Calculated properties

## Hf2ZrNiPd3As4 (Cm)
r2SCAN+rVV10 results
calculated band gap Eg: 0.5 eV

## Ag2Ca2Ge2La, slab model of the (11-20) surface, thickness t ≈ 11 Å (ordered-cell indices)
r2SCAN results
work function φ: 3.3 eV

## alpha-germanium monosulfide
TASK results
calculated largest eigenvalue gap in the neighborhood of the Fermi level: 1.696 eV
calculated ε(lowest unoccupied) − ε(highest occupied): 1.696 eV
measured: band gap = 1.7 eV (approximate value)

## tetragonal CoIr4Si3Y2 (P-4m2), Ni_Ir (site 1 of 3), on 1 of 16 sublattice sites
PBEsol+DMFT results
highest long-lived on-site d-electron moment in the paramagnetic (PM) phase: 0.708 μ_B
largest equal-time local magnetic moment of any d shell: 1.610 μ_B